DFT results

amorphous aluminum boron silicon oxide (B/(Al+B+Si) = 0.23, Si/(Al+B+Si) = 0.19)
functional: r²SCAN
remark: a learned potential made the glass
static dielectric constant: 6.259

amorphous aluminum boron silicon oxide (B/(Al+B+Si) = 0.4, Si/(Al+B+Si) = 0.07)
functional: r²SCAN
remark: a learned potential made the glass
static dielectric constant: 5.754

amorphous Sb49Se51
functional: r²SCAN
remark: a learned potential made the glass
static dielectric constant: 28.355

amorphous B51Mg26Si13Ca10 oxide
functional: r²SCAN
remark: a learned potential made the glass
static dielectric constant: 6.397